Simulation summary

According to r²SCAN+rVV10, the neutral point defect V_Al in PdNi₃Ga₃Al [R3] (32-site supercell) has a DOS near EF (about ±0.4 eV) of 0.451 states/eV per atom.
At the vdW-DF-cx level, AuInO2 [R-3m] shows a DOS near EF (about ±0.4 eV) of 0.189 states/eV per atom.
At the DFT-HSE06 level, Y5Si3 [P63/mcm] shows a DOS near EF (about ±0.4 eV) of 0.428 states/eV per atom.
According to DFT-r2SCAN, the point defect Sb_S (4-fold site) in TiVS₃ [P2₁/m] (1 out of 18) has a DOS near EF (about ±0.4 eV) of 0.627 states/eV per atom.
At the DFT-HSE06 level, Sr₂Rh₂Ga₃ [C2/m] shows a DOS near EF (about ±0.4 eV) of 0.344 states/eV per atom.
At the v2-sregTM level, TiTaNb₂N₄ [P4mm] shows a DOS near EF (about ±0.4 eV) of 0.434 states/eV per atom.
According to DFT-r2SCAN, Cd substituting for Al in Fe2AlB2 [P4/mbm] (1 in 6) has a DOS near EF (about ±0.4 eV) of 0.240 states/eV per atom, a spin polarization near the Fermi level of 6.21 %, a total magnetization of the cell of 16.97 μB and a max. atomic spin moment ms of 1.541 μB.
According to DFT-PBEsol, a neutral Ca-on-Pd antisite in Ca2RhPd [Fm-3m] (32-atom cell) has a DOS near EF (about ±0.4 eV) of 0.405 states/eV per atom.